Simulation summary

compound, system, method, remark, result
first transition state for Al-O bond cleavage by HF with H3O⁺ in the Al2O3 cluster model AlF2(H2O)-OAl(OH)2(H2O) in water, "3 further explicit waters, etchant at 1 mol/L, its parts already together, a path on which the metal first binds the new group; at this point: Al-F forms", ωB97M-V/SMD//B3LYP-D4, -, Al-O Wiberg bond order (bond to the leaving group) 0.45; intrinsic atomic orbital charge on the central Al 1.65 e; intrinsic atomic orbital charge on the leaving O -0.89 e; Al-F Wiberg bond order (forming bond) 0.11
two H sitting in one O vacancy of amorphous In-Ga-Zn oxide having In:Ga:Zn = 3:2:1, averaged across sites, DD-PBE0 + transition-state theory with r²SCAN prefactors, a learned potential made the glass; not checked against measurements; in r2SCAN it would probably ionise first at some sites, "log10 of the lowest-barrier hop's rate per second (charge 0, from two H on metals to one H on metal and a hydroxyl, at 100 °C) -4.0; log10 of the lowest-barrier hop's rate per second (charge 0, from two H on metals to one H on metal and a hydroxyl, at 250 °C) 0.9; log10 of the lowest-barrier hop's rate per second (charge 0, from two H on metals to one H on metal and a hydroxyl, at 400 °C) 3.6"
superlattice of alternating (111) layers of perovskite SrTiO3 and BaTiO3, "2 and 2 cation planes in turn, stress-free, space group Cm", HSE06 on r²SCAN+rVV10 geometries, not checked against measurements, calculated band gap 3.61 eV
pair of neutral Li and Al atoms in vacuum, "lowest-energy state found, zero impact parameter, as a function of c.m. collision energy", scalar-relativistic CCSD(T), not checked against measurements, distance of closest approach (at 1000 eV) 0.1969 Å; distance of closest approach (at 3000 eV) 0.1028 Å